compound & space group & experiment & theory & remark & formation energy [eV per atom] \\
\hline
TaHf$_{2}$NbGe$_{4}$ & Pmmm & - & PBEsol & - & -0.35 \\
MnRuPtPd & Pmmm & - & LDA & not the ground state & 0.04 \\
Ta2MoN3 & P-62m & - & PBE & - & -0.90 \\
CaZn$_{2}$Ge$_{2}$ & P4/nmm & - & PET-OMAD-S (machine-learned potential) & - & -0.37 \\
KNa2PS4 & I-42m & - & MACE-MPA-0 (machine-learned potential) & - & -0.93 \\
LaBiSe2Cl2 & P4mm & - & PBE+D3(BJ) & - & -1.48 \\
MnFe2Pt4Co5 & Pmmm & - & SevenNet-l3i5 (machine-learned potential) & - & -0.15 \\
InGaAl2P4 & P-4m2 & - & PET-OMat-S (machine-learned potential) & - & -0.47 \\
PbMgSe$_{2}$ & R3m & - & rev-vdW-DF2 & - & -0.82 \\
Bi2O3 & Fdd2 & Bi2O3 (P21/c): formation enthalpy -577 kJ/mol, or -1.196 eV/atom (298 K) & PBEsol & - & -1.21 \\
TiVO$_{4}$ & Pmn2$_{1}$ & - & SCAN & doubtful: it includes the strain energy of another functional's geometry & -2.94 \\
VMo$_{2}$N$_{3}$ & P$\bar{6}$m2 & - & PBE & - & -0.83 \\
Zn$_{2}$PI & P3m1 & - & rSCAN & - & -0.43 \\
SnPt$_{3}$Se$_{8}$ & C2/m & - & PBE+D3(BJ) & - & -0.38 \\
NiPdSi$_{2}$ & P2$_{1}$/m & - & SCAN & doubtful: it includes the strain energy of another functional's geometry & -0.52 \\
AuSn$_{2}$Sb$_{2}$ & C222 & - & PET-OMat-S (machine-learned potential) & - & 0.02 \\